Calculated properties

With r2SCAN, harmonic, we obtain for Tl3NbSe4 [I-43m] (element: Tl) a softest optical mode frequency at the Γ point (r2SCAN, negative for an unstable mode) of 28 cm-1, a largest vibrational wavenumber at the Brillouin-zone centre (r2SCAN, LO shift omitted) of 312 cm-1, a lowest cell-doubling phonon frequency (r2SCAN, negative if imaginary) of 5 cm-1, a r2SCAN most negative phonon frequency (0 if no imaginary modes) of 0 cm-1, a maximum phonon frequency (r2SCAN) of 320 cm-1 and a centre of gravity of the r²SCAN vibrational density of states of 99 cm-1.

With r2SCAN+rVV10, harmonic, we obtain for 1T-CCl2Sc2 a softest optical mode frequency at the Γ point (r2SCAN, negative for an unstable mode) of 129 cm-1, a largest vibrational wavenumber at the Brillouin-zone centre (r2SCAN, LO shift omitted) of 607 cm-1, a lowest cell-doubling phonon frequency (r2SCAN, negative if imaginary) of 21 cm-1, a r2SCAN most negative phonon frequency (0 if no imaginary modes) of 0 cm-1, a maximum phonon frequency (r2SCAN) of 641 cm-1 and a centre of gravity of the r²SCAN vibrational density of states of 280 cm-1.

Calculations on F6GaLiRb2 [Fm-3m, no. 225] with r2SCAN, harmonic yield a softest optical mode frequency at the Γ point (r2SCAN, negative for an unstable mode) of 111 cm-1, a largest vibrational wavenumber at the Brillouin-zone centre (r2SCAN, LO shift omitted) of 508 cm-1, a lowest cell-doubling phonon frequency (r2SCAN, negative if imaginary) of 58 cm-1, a r2SCAN most negative phonon frequency (0 if no imaginary modes) of 0 cm-1, a maximum phonon frequency (r2SCAN) of 508 cm-1 and a centre of gravity of the r²SCAN vibrational density of states of 235 cm-1.

With r2SCAN+rVV10, harmonic, we obtain for Ti2Os [I4/mmm] a softest optical mode frequency at the Γ point (r2SCAN, negative for an unstable mode) of 211 cm-1, a largest vibrational wavenumber at the Brillouin-zone centre (r2SCAN, LO shift omitted) of 360 cm-1, a lowest cell-doubling phonon frequency (r2SCAN, negative if imaginary) of 93 cm-1, a r2SCAN most negative phonon frequency (0 if no imaginary modes) of 0 cm-1, a maximum phonon frequency (r2SCAN) of 360 cm-1 and a centre of gravity of the r²SCAN vibrational density of states of 205 cm-1.

Calculations on dicalcium silicide [Fm-3m, no. 225] with r2SCAN+rVV10, harmonic yield a softest optical mode frequency at the Γ point (r2SCAN, negative for an unstable mode) of 196 cm-1, a largest vibrational wavenumber at the Brillouin-zone centre (r2SCAN, LO shift omitted) of 230 cm-1, a lowest cell-doubling phonon frequency (r2SCAN, negative if imaginary) of 81 cm-1, a r2SCAN most negative phonon frequency (0 if no imaginary modes) of 0 cm-1, a maximum phonon frequency (r2SCAN) of 295 cm-1 and a centre of gravity of the r²SCAN vibrational density of states of 178 cm-1.

Calculations on LiMgTe2Tl [P4_2/mmc, no. 131] (element: Tl) with r2SCAN, harmonic yield a softest optical mode frequency at the Γ point (r2SCAN, negative for an unstable mode) of -18 cm-1, a largest vibrational wavenumber at the Brillouin-zone centre (r2SCAN, LO shift omitted) of 329 cm-1, a lowest cell-doubling phonon frequency (r2SCAN, negative if imaginary) of -18 cm-1, a r2SCAN most negative phonon frequency (0 if no imaginary modes) of -18 cm-1 and a maximum phonon frequency (r2SCAN) of 364 cm-1.

Calculations on ScCo3C [Pm-3m] with r2SCAN, harmonic yield a softest optical mode frequency at the Γ point (r2SCAN, negative for an unstable mode) of 161 cm-1, a largest vibrational wavenumber at the Brillouin-zone centre (r2SCAN, LO shift omitted) of 614 cm-1, a lowest cell-doubling phonon frequency (r2SCAN, negative if imaginary) of 115 cm-1, a r2SCAN most negative phonon frequency (0 if no imaginary modes) of 0 cm-1, a maximum phonon frequency (r2SCAN) of 683 cm-1 and a centre of gravity of the r²SCAN vibrational density of states of 280 cm-1.

Calculations on As2CsF7 [C2/m, no. 12] with r2SCAN, harmonic yield a softest optical mode frequency at the Γ point (r2SCAN, negative for an unstable mode) of -33 cm-1, a largest vibrational wavenumber at the Brillouin-zone centre (r2SCAN, LO shift omitted) of 652 cm-1, a lowest cell-doubling phonon frequency (r2SCAN, negative if imaginary) of -50 cm-1, a r2SCAN most negative phonon frequency (0 if no imaginary modes) of -50 cm-1 and a maximum phonon frequency (r2SCAN) of 677 cm-1.